A calcium substitutional on zirconium in baddeleyite (ZrO₂) (charge -1, spin 1/2, about C1 symmetry, nucleus: Zr with 7 O at 2.05 to 2.24 Å, 2.22 Å from the atom with the most spin) was studied in DD-PBE0 on HSE06 geometries (remark: this charge is never the stable one; the isotropic part is numerically unsure by about 3 MHz; the isotropic part lacks core polarization), where its ⁹¹Zr isotropic hyperfine coupling constant equals 9.10 MHz.